Simulation summary

O₄ScTa [Pmn2₁] | SevenNet-0+D3(BJ) (machine-learned potential) (remark: without LO-TO splitting) | highest-frequency Γ mode without LO–TO splitting: 988 cm^-1
Cs2PdS2 [Cmc21] | PET-OMAD-S (machine-learned potential) (remark: without LO-TO splitting) | highest-frequency Γ mode without LO–TO splitting: 315 cm^-1
CaRhSi [P4/nmm] | PBEsol (remark: without LO-TO splitting) | highest-frequency Γ mode without LO–TO splitting: 355 cm^-1
Al₅Fe₆Mn [Cmmm] | r2SCAN (remark: doubtful: it relaxed to a cell whose proportions differ from the given one's by over 8%; without LO-TO splitting) | highest-frequency Γ mode without LO–TO splitting: 404 cm^-1
AgZnPS4 [I-4] | PET-OMat-S+D3(BJ) (machine-learned potential) (remark: without LO-TO splitting) | highest-frequency Γ mode without LO–TO splitting: 523 cm^-1
Co₂NiPd₃ [P3m1] | EAM (force field) (remark: without LO-TO splitting) | highest-frequency Γ mode without LO–TO splitting: 294 cm^-1
SrCa2Ir [Cmcm] | PET-MAD-S 1.6 (machine-learned potential) (remark: without LO-TO splitting) | highest-frequency Γ mode without LO–TO splitting: 216 cm^-1
TiAuCuIn [F-43m] | MACE-MPA-0 (machine-learned potential) (remark: without LO-TO splitting) | highest-frequency Γ mode without LO–TO splitting: 155 cm^-1
Ga₂RhSr₆ [P6̄2m] | PBEsol (remark: without LO-TO splitting) | highest-frequency Γ mode without LO–TO splitting: 146 cm^-1
AuTa₄ [Fmmm] | EAM (force field) (remark: doubtful: it relaxed to a cell whose proportions differ from the given one's by over 8%; without LO-TO splitting) | highest-frequency Γ mode without LO–TO splitting: 162 cm^-1
Cu2HgGeS2Se2 [Fmm2] | PBEsol (remark: without LO-TO splitting) | highest-frequency Γ mode without LO–TO splitting: 331 cm^-1
PdAuIn [R-3m] | PBEsol (remark: without LO-TO splitting) | highest-frequency Γ mode without LO–TO splitting: 209 cm^-1
BaNb₂O₆ [Pbam] | MACE-MPA-0+D3(BJ) (machine-learned potential) (remark: without LO-TO splitting) | highest-frequency Γ mode without LO–TO splitting: 826 cm^-1
AgCl₆Rb₂Rh [P3̄m1] | PET-OMat-S+D3(BJ) (machine-learned potential) (remark: without LO-TO splitting) | highest-frequency Γ mode without LO–TO splitting: 307 cm^-1
TiTaWAl [F-43m] | PBEsol (remark: without LO-TO splitting) | highest-frequency Γ mode without LO–TO splitting: 324 cm^-1
MnCoO4 [C2/m] | rVV10 (remark: doubtful; without LO-TO splitting) | highest-frequency Γ mode without LO–TO splitting: 584 cm^-1